TaNb2Si2 (P4/mbm), (100) surface, 13.4 Å film by r²SCAN -> workfunction 4.29 eV
ZrTa$_{5}$Mo$_{6}$ (Immm, #71), (001) surface, 13.6 Å thick film by HSE03 -> workfunction 4.77 eV
NbWS$_{2}$Te$_{2}$ (Cm, #8), free-standing 2D crystal, 1 monolayer by HSEsol (remark: doubtful) -> workfunction 5.20 eV
TaMn (Pm-3m), (110) surface, 10.7 Å film by r²SCAN -> workfunction 4.74 eV
MoZn3 (P63/mmc), (0001) surface, 15.5 Å film by HSE06 -> workfunction 4.52 eV
La$_{2}$AsTe (P4/mmm, #123), (110) surface, 6.3 Å thick film by r²SCAN -> workfunction 2.95 eV
Sr3MgIn (Cmcm), (001) surface, 11.5 Å film by LDA -> workfunction 1.96 eV
Nb$_{5}$Te (Cmmm, #65), (010) surface, 6.9 Å thick film by r2SCAN+SOC -> workfunction 4.77 eV
ordered CoGa$_{0.8}$Al$_{0.2}$ (P4/mmm, #123), (110) surface, 6.0 Å thick film by HSE06 -> workfunction 4.72 eV
Hf$_{6}$CN$_{5}$ (C2/m, #12), (100) surface, 20.3 Å thick film by r²SCAN -> workfunction 2.03 eV
Mg$_{2}$Si (Fm-3m, #225), (311) surface, 5.7 Å thick film by rSCAN -> workfunction 4.44 eV
MoPt$_{2}$Si$_{2}$Ge (Pmc2$_{1}$, #26), (010) surface, 9.3 Å thick film by HSE06 -> workfunction 4.11 eV
Cu$_{3}$Sn (P6$_{3}$/mmc, #194), (11-20) surface, 8.2 Å thick film by r2SCAN+SOC -> workfunction 4.46 eV
Rh$_{3}$Ga, (111)-oriented slab, approximately 13 Å thick, with Al on the outermost Ga sites by HSE06 -> workfunction 4.87 eV
Co$_{2}$GaGe (Fm-3m, #225), (110) surface, 4.0 Å thick film by HSE06 (remark: doubtful) -> workfunction 4.29 eV
Co$_{3}$NiCu$_{2}$ (P-6m2, #187), (11-20) surface, 6.2 Å thick film by PBEsol -> workfunction 4.64 eV
Ru$_{2}$Si, (010)-oriented slab, around 8 Å in thickness by r²SCAN -> workfunction 4.78 eV
Pd$_{3}$Ni$_{3}$Ge$_{2}$Si (P-62m, #189), (10-10) surface, 21.5 Å thick film by N12 -> workfunction 4.29 eV
Zr$_{2}$Ag$_{3}$ (I4/mmm, #139), (110) surface, 4.7 Å thick film by LDA -> workfunction 4.31 eV
Zr$_{5}$In$_{3}$, (110)-oriented slab, t$_{film}$ ≈ 8 Å, surface ∥ parent {101}_tet, Al replacing the outermost In by HSE06 -> workfunction 4.08 eV
BaCa$_{6}$ (R-3, #148), (10-10) surface, 9.5 Å thick film by vdW-DF2 -> workfunction 1.50 eV
HfCo2Ga5 (I4/mmm), (100) surface, 3.9 Å film by PBEsol -> workfunction 4.40 eV
La$_{2}$Ni$_{3}$Si$_{2}$ (C2/m, #12), (100) surface, 9.5 Å thick film by HISS+SOC -> workfunction 2.36 eV
Fe7Ni3, (100) film, about 13 Å thick ({110} on the underlying cubic axes), with Mn for the outermost Fe by PBEsol -> workfunction 4.24 eV
NbNiSi2 (P4/nmm), (100) surface, 8.9 Å film by TM -> workfunction 4.60 eV
SrMgAgSn$_{2}$ (I-4m2, #119), (100) surface, 6.9 Å thick film by r2SCAN+D3(BJ) -> workfunction 3.73 eV
Cr2ZrS4 (C2/m), (001) surface, 10.8 Å film by PBEsol -> workfunction 4.49 eV
Hf$_{4}$TiN$_{4}$ (I4/m, #87), (001) surface, 4.5 Å thick film by WC -> workfunction 2.35 eV
Bi$_{3}$Te$_{4}$, I$_{Te}$ center (6-fold site) in a sheet, doped with 25% iodine by HSE06 (remark: doubtful) -> workfunction 4.43 eV
LaPdGeP (P4/nmm, #129), (100) surface, 8.3 Å thick film by r2SCAN+SOC -> workfunction 3.76 eV
Co$_{7}$Ga$_{3}$ (C2/m, #12), (100) surface, 11.3 Å thick film by optPBE-vdW (remark: doubtful: the cells may differ in a second way, such as a distortion that only some of them made, so their differences needn't come from the stated change) -> workfunction 4.79 eV
CaScZnGa, (110)-oriented slab, around 7 Å in thickness by HSE06 -> workfunction 3.61 eV